Calculated properties

We ran r2SCAN on an O atom (bonded to 2 In, 1 Ga and 1 Zn; 3.53 Å from the defect) at an O vacancy (charge 0; the missing O was bonded to 3 In and 1 Ga; nearest metals In at 1.6 Å, In at 2.2 Å, In at 2.5 Å, Ga at 2.6 Å and Zn at 3.4 Å) in low-density amorphous InGaZnO₄ (4.75 g/cm³) (remark: not checked against measurements; a learned potential made the glass; with the core hole its sign may differ) and found that its initial-state O 1s core-level shift (CLS) from the mean O binding energy in the defect-free film is 0.09 eV and its O 1s binding energy shift without final-state effects, relative to the same atom in the absence of the defect is -0.09 eV.